Simulation summary

Ta2NbW4Re2 (space group I4/mmm), (001) surface / r2SCAN meta-GGA / E_surf: 3.8 J/m²
Hf8N(0 1 2) slab (space group Pnnm) / r2SCAN meta-GGA / E_surf: 2.2 J/m²
Mg2CdAs2 (space group P-3m1), (01-11) surface / r2SCAN meta-GGA / E_surf: 0.5 J/m²
SrBaGe3(1 3 1) slab (space group Cmcm) / r2SCAN meta-GGA / E_surf: 0.5 J/m²
Rh2WO6 (space group P42/mnm), (110) surface / r²SCAN+U / E_surf: 1.4 J/m²
Fe14Ca4O25(11-23) slab (space group R32) / r²SCAN+U / E_surf: 1.3 J/m²
Nb2Hf4KN9(1 0 -1) slab (space group P2/m) / r2SCAN meta-GGA (remark: may be polar) / E_surf: 1.3 J/m²
Sr4Ga2HfWO12 (space group P4/m), (210) surface / r2SCAN meta-GGA / E_surf: 1.4 J/m²